DFT results

amorphous SiO2 surface with an OH density of 4.1 nm⁻², etch step (*O)3SiF + HF(g) → (*O)2SiF2 + *OH (HF breaking the Si-O back bond), at a site where one Si atom starts bonded to F at 1.58, O at 1.60, O at 1.61, O at 1.63 Å, 1.45 nm² cell
functional: rev-vdW-DF2//r2SCAN+rVV10
remark: not checked against measurements; one patch of a glass that a learned potential made; one site of one small amorphous model; the reference surface relaxed to a lower form; the surface is metastable, as it has a lower form
adsorption energy of the reactant in the initial state, negative when bound: -0.53 eV